First-principles data

Ti<sub>2</sub>SiSb<sub>3</sub> (space group P-4m2, tetragonal) by r²SCAN-L -> cell volume per atom 20.0 Å³/atom
Ga<sub>2</sub>SiS (space group I-42d, tetragonal) by PET-OMAD-S+D3(BJ) (machine-learned potential) -> lowest optical phonon frequency at Γ (imaginary shown as negative) 71.78 cm⁻¹, directionally averaged lattice thermal conductivity κ<sub>L</sub> at 300 K 15.83 W/mK, κ<sub>lat</sub> ⊥ c at 300 K 15.98 W/mK, c-axis lattice thermal conductivity at 300 K 15.51 W/mK, Tr(κ<sub>L</sub>)/3 at 300 K with zero isotopic mass variance 16.17 W/mK
Mo2TiSi3 (space group Amm2), +1.5% uniaxial strain along [010] by r2SCAN -> cell volume per atom 14.3 Å³/atom
BaRuTe (barium ruthenium telluride) (space group P-6m2, hexagonal) by PBEsol (remark: doubtful) -> mean Fermi velocity ⟨v<sub>F</sub>⟩ 2.878 10⁵ m/s